Crystal & Case & Method & Remark & Mean bond length of Na [Å] & Shortest bond of Na [Å] & Effective coordination number of Na & Largest displacement of Na from its ideal site [Å] & Mean bond length of Ca [Å] & Shortest bond of Ca [Å] \\
\hline
perovskite-type CaTiO3 in which sodium replaces 2 of the calcium atoms and niobium replaces 2 of the titanium atoms in 8 formula units & single stress-free SQS cell, P1 & r2SCAN+rVV10 & not checked against measurements & 2.512 & 2.308 & 7.1 & 0.13 & 2.461 & 2.299 \\